## NbIrSi (001) surface (space group Pnma), 3.6 Å film
DFT (PBEsol) results
work function: 4.3 eV

## ordered Ba₀.₅Sr₁.₅ZrSnO₆ (space group I4mm)
DFT (PBEsol) results
remark: doubtful
hole mass (harmonic mean over directions): 1.375 m_e

## Ni2GeSi (space group Pmc21), (010) surface, 11.5 Å film
DFT (PBE) results
density of states within about 0.2 eV of the Fermi level: 0.532 states/eV per atom

## ordered Mg₀.₂₅Zn₀.₇₅Te (space group P-43m)
PBE+D3 results
hole mass (harmonic mean over directions): 0.243 m_e
energy of mixing from ZnTe and MgTe in the F-43m structure: 10.36 meV/atom

## CdI2-type MgI2 (space group P-3m1), neutral Mg vacancy, 27-atom cell
DFT (LDA) results
largest spin moment on one atom: 0.000 μB

## CrPS₄ (space group C2/m), 2D slab, 2 layers
DFT (r2SCAN) results
largest spin moment on one atom: 2.972 μB

## Zr2HfPbSi2O12 (space group C2)
DFT (PBEsol) results
volume: 21 Å³/atom

## Zr₂Ag (space group I4/mmm)
DFT (PBE) results
lattice constant a: 3.259 Å
lattice constant c: 12.08 Å
measured: a = 3.246, c = 12.004 Å (MoSi2 type)

## ordered In₀.₅Ga₀.₂₅Al₀.₂₅N (space group Pm), neutral interstitial H atom (Hᵢ), 32-atom cell, from the pure elements
DFT (PBE) results
defect formation energy: 1.4 eV

## IrNi3 (space group R-3m)
PET-OMat-S (machine-learned potential) results
volume: 12 Å³/atom

## Y₃Sc₄InN₈ (space group Pmmm), neutral vacancy on the Y sublattice (V_Y) (site 2 of 3), 32-atom cell
DFT (PBEsol) results
mean outward shift of the defect site's first shell of neighbours: 0.113 Å
largest shift of a host atom: 0.139 Å

## Ba2YNbO6 (space group Fm-3m), (110) surface, 11.9 Å film
HSE06@PBE results
electron affinity: 2.4 eV

## KSbSe₂ (001) surface (space group P2/c), 6.3 Å film
DFT (r2SCAN) results
remark: doubtful: it includes the strain energy of another functional's geometry
surface energy: 0.1 J/m2

## SiGe (space group P1), Mg substituting for Si (site 3 of 6), 1 in 12
DFT (PBEsol) results
remark: doubtful: it includes the strain energy of another functional's geometry
substitution energy: 1.8 eV

## YGaAlN₃ (space group Cc)
r2SCAN+D3(BJ)-ATM results
energy of formation: -1.4 eV/atom

## PdPt, (101) film, about 11 Å thick ({111} on the underlying cubic axes)
DFT (PBE) results
density of states within about 0.2 eV of the Fermi level: 1.997 states/eV per atom

## ordered Sc₀.₈In₀.₂N (space group Immm)
DFT (PBEsol) results
mean electron mass: 0.29 m_e

## LiCu2Cd (space group P63/mmc), (10-10) surface, 11.0 Å film
DFT (PBE) results
remark: doubtful: it includes the strain energy of another functional's geometry
surface energy: 1.1 J/m2

## RuPt2NiAl4 (space group Pmmm)
PET-OMat-S (machine-learned potential) results
energy of formation: -0.8 eV/atom

## MgSiAs₂ (11-20) surface (space group P3m1), 4.0 Å film
PBEsol+D3(BJ) results
ionization energy: 5.5 eV

## GeTiSn₂O₈ (space group R3m)
DFT (PBEsol) results
volume: 26 Å³/atom

## CdO (110) surface (space group F-43m), 10.8 Å film
DFT (r2SCAN) results
remark: doubtful: it includes the strain energy of another functional's geometry
surface energy: 0.9 J/m2
measured: CdO (Fm-3m): mean surface energy 0.5 J/m² (rough surface enthalpy from heat of dissolution of powder, heat of solution calorimetry)

## ordered Ga₀.₇₅Al₀.₂₅Sb₀.₅As₀.₅ (space group P-4m2), Zn on the Ga site (Zn_Ga) (next to 4 As), 8.33% Zn
DFT (PBEsol) results
lattice constant a: 4.164 Å
lattice constant c: 11.88 Å
mean distance from the doped site to its 4 nearest neighbours: 2.461 Å
change in volume per atom: -0.396 %

## W (space group Im-3m)
DFT (PBEsol) results
density of states within about 0.4 eV of the Fermi level: 0.466 states/eV per atom